First-principles data

| Compound | System | Functional | Nearest-neighbour Er–O distance, charge state -2 [Å] | Displacement of Er from the lattice site in charge state -2 [Å] | Nearest-neighbour Er–O distance, charge state -3 [Å] | Displacement of Er from the lattice site in charge state -3 [Å] | Nearest-neighbour Er–O distance, charge state -5 [Å] | Displacement of Er from the lattice site in charge state -5 [Å] |
|---|---|---|---|---|---|---|---|---|
| bromellite (BeO) | Er replacing Be (ErBe) | DD-RSH-CAM | 2.09 | 0.45 | 2.08 | 0.43 | 2.09 | 0.34 |